DFT results

compound; space group; case; method; remark; result
α-Al2O3; R-3c; N on O's site next to N on O's site, charge +1, spin 1/2, about C1 symmetry, nucleus: N with 1 N at 1.42 Å and 3 Al at 1.93 to 2.05 Å, part of the defect and with the most spin; HSE; -; net p-electron spin within the atom's projector augmented-wave sphere 0.374 electrons
isolated Be⁰–Au⁰ atom pair; -; lowest electronic state found; scalar-relativistic r2SCAN; -; "energy of the HOMO with the atoms 1.6 Å apart -4.55 eV; energy of the HOMO with the atoms 1.8 Å apart -4.76 eV"
O interstitial in low-density amorphous InGaZnO4 (5.24 g/cm³); -; at a site where it rests at charge 0 as a peroxide ion, with O bonded to Ga at 1.93 Å, In at 2.14 Å, and O bonded to In at 2.24 Å, Zn at 2.31 Å, In at 2.31 Å, Fermi level at the conduction band minimum, against ½O2; DD-PBE0; "a learned potential made the glass; not checked against measurements, and a related check on crystals missed; a single hole may be bound too weakly; one site in one model"; E^f (q = -1) -0.03 eV
3C-SiC; F-43m; N_i defect, 3C polytype, charge 0, spin 1/2, about C2v symmetry, nucleus: Si with 4 C at 1.85 to 1.89 Å, 4.41 Å from the atom with the most spin, mean of 4 alike; HSE; the isotropic part lacks core polarization; "²⁹Si isotropic hyperfine coupling constant -8.04 MHz; ²⁹Si anisotropic hyperfine parameter b (with A∥ = a + 2b) -1.09 MHz"
CH3NCH2 on the Si/Ti-terminated (0001) surface of Ti5Si3; -; -; optB88-vdW//rev-vdW-DF2; "the same calculation in rev-vdW-DF2 missed its lab check on binding energies; the program warned about an electronic state"; "harmonic free energy of adsorption at 10 Pa and 200 °C -1.44 eV; harmonic free energy of adsorption at 10 Pa and 300 °C -1.16 eV; harmonic free energy of adsorption at 10 Pa and 400 °C -0.88 eV"
gas-phase electron-impact dissociative ionization Ni(CO)3(NH3) + e⁻ → CO⁺ + Ni(CO)2(NH3) + 2e⁻; -; -; ωB97M-V//ωB97X-D3(BJ); not checked against measurements; thermochemical reaction threshold ΔE(0 K) 15.15 eV
gas-phase EI fragmentation pathway InHCl + e⁻ → InCl + H⁺ + 2e⁻; -; -; PBE0-D3(BJ)//ωB97X-D3(BJ); not checked against measurements; thermochemical reaction threshold ΔE(0 K) 14.42 eV
NbS3-HP; P21/m; r2SCAN structure, axes b < a < c; LAK + Boltzmann transport with a constant mean free path; "the same calculation in r2SCAN missed its lab check; without dispersion, so weakly bound layers or chains may lie too far apart; so anisotropic that a polycrystal's value can lie far from the mean; numerically unsure, as it hardly conducts in one direction"; apparent charge-carrier density from the modulus of the mean Hall constant at 295 K 0.384 ×10²² cm⁻³
bare Cu(111); -; reaction SiH(NMe2)3 → SiH(NMe2)2* + NMe2* (SiH(NMe2)3 = tris(dimethylamino)silane), 0.88 nm² cell; r2SCAN+rVV10; this method missed its lab check on barriers; "Ea from the adsorbed state 1.07 eV; ETS relative to the separated reactants -0.08 eV"
ethylenediamine-mediated hydrolysis of the Si–O linkage in the SiO2 model compound Si(OSiH3)2F-OSiH3 under aqueous conditions; -; 3 further explicit waters, etchant at 1 mol/L, associative path; r2SCAN-D4/SMD//B3LYP-D4; this method missed its lab check; "ΔG‡ at 25 °C (maximum rise in G from the reactants or any prior minimum) 41.3 kJ mol⁻¹; base-10 logarithm of the per-bond Eyring rate in s⁻¹ at 25 °C and an etchant concentration of 1 mol L⁻¹ 5.6"
Ga2O3 (amorphous); -; "H atom (neighbours Ga at 1.52 Å (which has 3 O); nearest O at 2.38 and 2.58 Å) at interstitial H (charge -1; as H on metal; nearest metals Ga at 1.5 Å, Ga at 2.9 Å, Ga at 2.9 Å, Ga at 3.0 Å and Ga at 3.0 Å)"; LAK on r2SCAN geometries; "such values missed their lab check, which had only other elements; a learned potential made the glass; usually not the lowest form at this charge; includes a lasting rearrangement of the glass"; "C_Q(²H) 0.085 MHz; electric-field-gradient (EFG) asymmetry η 0.02"
α-GeSe; Pnma; Cr on Ge's site; r2SCAN+rVV10; this charge state isn't settled; "nearest-neighbor Cr-Se distance (charge state +1) 2.51 angstrom; displacement of Cr from the lattice site in charge state +1 0.79 angstrom; nearest-neighbor Cr-Se distance (charge state 0) 2.55 angstrom; displacement of Cr from the lattice site in charge state 0 0.75 angstrom; nearest-neighbor Cr-Se distance (charge state -1) 2.63 angstrom; displacement of Cr from the lattice site in charge state -1 0.88 angstrom"
the gas-phase reaction Si(CH3)3(OCH3) + Si(OH)(CH3)(OSiH3)2 → Si(CH3)(OSiH3)2(OSi(CH3)3) + CH3OH; -; "second reactant: a molecular model of a silanol beside a methyl; surface modeled: a low-k organosilicate"; transition-state theory with Eckart tunneling on r2SCAN-D4//ωB97X-D3(BJ); not checked against measurements; "log₁₀ of the second-order rate constant (cm³ molecule⁻¹ s⁻¹) in the infinite-pressure limit at 100 °C -30.4; log₁₀ of the second-order rate constant (cm³ molecule⁻¹ s⁻¹) in the infinite-pressure limit at 200 °C -27.7; log₁₀ of the second-order rate constant (cm³ molecule⁻¹ s⁻¹) in the infinite-pressure limit at 300 °C -25.9; log₁₀ of the second-order rate constant (cm³ molecule⁻¹ s⁻¹) in the infinite-pressure limit at 400 °C -24.6"
a-SiO2 with F at an areal density of 4.1 × 10¹⁴ cm⁻²; -; etch step (*O)2SiF2 + COF2(g) → (*O)SiF3 + *OCOF (COF2 breaking the Si-O back bond), at the Si that starts bonded to F at 1.56, F at 1.58, O at 1.60 and O at 1.61 Å, whose 1.61 Å bond breaks, 1.45 nm² cell; HSE06-D3(BJ)//r2SCAN+rVV10 with a CCSD(T) cluster correction; "not checked against measurements; one patch of a glass that a learned potential made; one site of one small amorphous model; the surface is metastable, as it has a lower form"; "ΔE_ads prior to reaction (< 0 when bound) -0.30 eV; E(product) − E(separated reactants) -0.15 eV"
polar orthorhombic ZrO2 (space group Pca2_1) with 12.5% of the cations replaced by Y and 12.5% by Nb; -; stress-free, one quasi-random Zr24Y4Nb4O64 cell; r2SCAN+rVV10; -; "effective CN of O 3.3; mean bond length at O sites 2.135 angstrom"
bare W(110); -; "reaction HfCp(NMe2)3 → C11H22HfN3* + H* (by C-H scission; HfCp(NMe2)3 = (cyclopentadienyl)tris(dimethylamido)hafnium) at a full inhibitor layer of isopropanol (bound by iPrOH → C3H7O* + ½ H2; 4.0 per nm²), 1.48 nm² cell"; optB88-vdW//r2SCAN+rVV10; "not checked against measurements; the top may be a constrained point on the way into the layer"; "ETS relative to the separated reactants 1.27 eV; Ea from the adsorbed state 2.22 eV; shift of the transition-state energy by the inhibitor, inhibited less uninhibited surface, each at its best site 3.79 eV"
gaseous BMe2(OAc); -; name: (acetato)dimethylborane; r2SCAN-D4//ωB97X-D3(BJ); not checked against measurements; "vertical ionisation energy (VIE) 10.25 eV; first adiabatic ionization energy 9.17 eV"
thermal ALD of MoSi2 on Si-terminated hexagonal MoSi2(10-11) from MoCl5, then SiH4, then H2; -; doses: 10 Pa for 2 s then 100 Pa for 10 s then 100 Pa for 10 s, with 5 s purges; a mean-field microkinetic model on r2SCAN+rVV10//rev-vdW-DF2 (worse than guessing on published processes); "this model missed its lab check; some by-products' volatility is assumed; saturation is unsure, as dense layers rebuild the surface; etching; that may be false, as this functional puts deposition too far uphill; the amount may depend on the film's assumed reach"; "net Mo growth per cycle at 400 °C -5.0 atoms/nm²; net Si growth per cycle at 400 °C -10 atoms/nm²"
Al(111) surface carrying 14.5 adsorbed chlorine atoms per nm², with no termination before adsorption; -; reaction 1/2 Cl2(g) → Cl(surface), 0.83 nm² cell; r2SCAN+rVV10; "this method missed its lab check; a rebuilt layer, which a real surface needn't reach"; "mean ΔE_rxn from zero up to this coverage -2.32 eV; mean energy of reaction for raising the coverage from 10.9 per nm² to this value -2.26 eV"
dissociation of adsorbed PF into adsorbed F and P on Rh(211); -; -; rev-vdW-DF2; this method missed its lab check; activation energy (Ea) relative to the adsorbed reactant state 0.91 eV
the aqueous reaction S(O)2(OH)(OOH) + Si(OH)2(GeH3)2 → H2SO4 + Si(OH)2(GeH3)(OGeH3); -; undissociated molecules at 1 mol/L in pure water, no explicit solvent; DLPNO-CCSD(T)/CBS//B3LYP-D4 plus ωB97M-V/SMD solvation; checked against only a few measurements; ΔrG(25 °C) -496.7 kJ mol⁻¹
interstitial O in amorphous In-Ga-Zn oxide (In:Ga:Zn = 10:1:1); -; at a site where it rests at charge 0 as a peroxide ion, with O bonded to In at 2.12 Å, Ga at 2.15 Å, and O bonded to In at 2.17 Å, In at 2.18 Å, Fermi level at the conduction band minimum, against ½O2; r²SCAN; "a learned potential made the glass; not checked against measurements, and a related check on crystals missed; one site in one model"; "E^f (q = 0) 0.68 eV; E^f (q = -2) -0.40 eV"
unpassivated a-HfO2 slab without adsorbates; -; MoCl5 adsorbed, 1.19 nm² cell; rev-vdW-DF2//r2SCAN+rVV10; "this method missed its lab check on desorption; one patch of a glass that a learned potential made"; molecular ΔE_ads (negative for binding) -2.83 eV
hydroxylated m-ZrO2(-111) with 4.5 bridging OH/nm²; -; "tetrakis(dimethylamido)hafnium adsorbed on a full inhibitor layer of trimethoxy(propyl)silane (bound by Si(nPr)(OMe)3 + H* → SiC5H13O2* + CH4O; 2.3 per nm²), less one molecule per cell,, 1.33 nm² cell, gas at 10 Pa"; transition-state theory on optB88-vdW//r2SCAN+rVV10; "not checked against measurements; with estimated vibrations"; log10 θeq of the intact molecule at 250 °C, neglecting reactions -0.9
diamond cubic Si; Fd-3m; nearest-neighbor C_Si–N_i pair, charge +1, Cs symmetry, local vibrational mode: the 2nd highest of 5; PBEsol at r2SCAN's lattice; -; harmonic mode frequency ω (64-site supercell, Brillouin zone sampled at one point) 765 cm⁻¹
GeO2 on Ge(111); -; "O atom (bonded to 1 H at 0.97 Å and 1 Ge at 1.73 Å with an angle of 111°; 5.2 Å into the amorphous GeO2 from the interface) in a stack"; HSE06 ΔSCF; "atoms' shifts narrowly missed their lab check; one small model of the interface"; core-level shift (CLS) of O 1s from its mean binding energy at interior sites of the amorphous GeO2 0.28 eV
AlN(10-10) with Al-NH2 and N-H surface groups, one on each top Al and N atom; -; reaction N-H* + Hf(NMe2)4 → N-Hf(NMe2)3* + HNMe2 (first ligand exchange), 0.93 nm² cell; rev-vdW-DF2//r2SCAN+rVV10; not checked against measurements; "adsorption energy of the reactant before it reacts (negative values mean binding) -0.82 eV; energy of reaction between isolated reactants and isolated products -0.56 eV; E(separated products, best site found) − E(separated reactants) -0.67 eV; ΔE_rxn from the separated reactants to the adsorbed products, prior to desorption -0.84 eV; desorption energy of the gaseous product 0.28 eV"
reaction Mo((CH3)3CN)2(N(CH3)2)2* → Mo((CH3)3CN)(N(CH3)2)2* + (CH3)3CN* on Mo(110) precovered with 1.1 (CH3)3CN per nm²; -; 1.75 nm² cell; harmonic transition-state theory on RPBE//rev-vdW-DF2; "only an estimate, as no saddle converged; may be too fast, as any rise to the separated fragments isn't counted"; log10 of the reactive sticking coefficient at 300 °C, neglecting site blocking by the layer -21.0
gaseous AlCl(NH2); -; name: amidochloroaluminium; binary-encounter-Bethe (BEB) theory on Hartree-Fock orbitals with an ωB97M-V threshold; not checked against measurements; "electron-impact TICS at 10 eV 0.309 Å²; electron-impact TICS at 12 eV 0.703 Å²; electron-impact TICS at 15 eV 1.88 Å²; electron-impact TICS at 20 eV 3.97 Å²; electron-impact TICS at 30 eV 6.62 Å²; electron-impact TICS at 50 eV 8.55 Å²"
Hf0.5Zr0.5O2 (Pca2₁) doped with Ti at 6.25% of the cation sublattice; -; (111) film at -2% biaxial strain, one quasi-random Hf15Zr15Ti2O64 cell, lowest unconstrained path found for polarization reversal in 32 formula units; r2SCAN+rVV10; -; "volume per cation at the transition state 32.66 Å3; calculated Eg (at the transition state) 3.50 eV"
gas-phase reaction SiH2I2 → SiI2 + H2; -; -; ωB97M(2)//PBE0-D3(BJ); -; reaction enthalpy at 298 K 138.5 kJ mol⁻¹
homogeneous gas reaction in which Ru(CH2CHCH2)2 oxidatively adds H2 to afford RuH2(CH2CHCH2)2; -; -; ωB97M-V//ωB97X-D3(BJ); this method missed its lab check on activation energies; 298 K enthalpy of the transition structure for elementary step 2 of 2 on the singlet PES relative to infinitely separated reactants -64.9 kJ mol⁻¹